Calculated properties

Formula, Case, Functional, Remark, Stable charge state (EF at VBM of monoclinic HfO2) [e], Stable charge with the Fermi level at the CBM of monoclinic HfO2 [e]
O vacancy with 2 Al in place of 2 Hf beside it near the interface of monoclinic HfO2(001) on amorphous SiO2, at a depth of 0.7 Å in monoclinic HfO2 from interface 1, hybrid DFT (HSE06), one site in one model; shallow levels aren't counted, 2, -2